Simulation summary

| formula | system | functional | remark | hydrogen binding energy (> 0 if bound) relative to the interstitial 6.8 Å within 4H-SiC, EF at mid-gap of 4H-SiC [eV] | binding energy (bound if positive) versus interstitial H at a depth of 6.8 Å in 4H-SiC, Fermi energy at the CBM of 4H-SiC [eV] |
|---|---|---|---|---|---|
| B substituting for C, plus added H, near the SiO2/4H-SiC(11-20) interface | 2.2 Å into the 4H-SiC from interface 1 | HSE06 hybrid DFT | one site in one model; not checked against measurements | 2.47 | -0.16 |